Computed values

Q: What does r2SCAN with the coupling to phonons give for cubic Y6Al2CH in Fm-3m, No. 225 (spin-orbit: if heavy)?
A: The Sommerfeld coefficient γ in r2SCAN, with any correction for spin-orbit coupling is 17.04 mJ/(mol K²).

Q: What does r2SCAN with the coupling to phonons give for MAX-phase Ti2GaN (spin-orbit: if heavy)?
A: The Sommerfeld coefficient γ in r2SCAN, with any correction for spin-orbit coupling is 5.03 mJ/(mol K²).